First-principles data

| Compound | Space group | Theory | Conduction-band density-of-states effective mass [mₑ] | Electron effective density of states (Nc) at room temperature [per cm³] | E_CB2 − E_CB1 [eV] | Effective mass of a hole (m*_h) [mₑ] | Effective hole mass for density of states calculations [mₑ] | Effective density of states at the valence band edge at room temperature [per cm³] |
|---|---|---|---|---|---|---|---|---|
| Cs4SBrF | P2_1/m | r2SCAN+rVV10 | 0.47 | 8e+18 | 0.95 | 24 | 17 | 1.7e+21 |